Calculated properties

| Crystal | Symmetry | Functional | Result |
|---|---|---|---|
| Ce₆CO₅ | C2/m | r²SCAN | formation energy -2.7 eV per atom |
| filled skutterudite LaFe₄As₁₂ | - | r²SCAN | states at the Fermi level 0.41 per eV per atom |
| Ti₂Pd₂Cu₂GaAl | P4̄m2 | r²SCAN | mean Bader charge (Ti) 1.44 e; mean Bader charge (Pd) -1.57 e; mean Bader charge (Cu) -0.63 e; mean Bader charge (Ga) 0.07 e; mean Bader charge (Al) 1.44 e |
| Na₂SrMnI₆ | R3 | r²SCAN+U+rVV10 | distance to the next valence band of its spin 0.00 eV |
| ordered Ba₂Mg₀.₅Zn₀.₅ | P4/mmm | r²SCAN | plasma frequency 2.58 eV; rms Fermi velocity 3.55 ×10⁵ m/s; resistivity times mean free path 27.9 ×10⁻¹⁶ Ω m²; lowest plasma frequency 1.41 eV; highest plasma frequency 2.99 eV; resistivity times mean free path along best axis 21.3 ×10⁻¹⁶ Ω m² |
| MgInAlO4 | P4122 | r²SCAN shifted to the HSE06 gap | onset of direct absorption at 1 per μm 4.95 eV; calculated onset above band gap 0.41 eV; onset of direct absorption at 10 per μm 5.56 eV; direct absorption at 589 nm 0.00 per μm; efficiency of an ideal solar cell 0.5 μm thick by direct absorption 0.0 % |
| C₁₄H₁₄Cl₂Zr | C2/c | r²SCAN+rVV10 | electron effective mass 17.00 electron masses |
| NbV₂Ru₃ | Pmma | r²SCAN | plasma frequency 2.60 eV; rms Fermi velocity 3.09 ×10⁵ m/s; resistivity times mean free path 25.6 ×10⁻¹⁶ Ω m²; lowest plasma frequency 1.59 eV; highest plasma frequency 3.47 eV; resistivity times mean free path along best axis 15.7 ×10⁻¹⁶ Ω m² |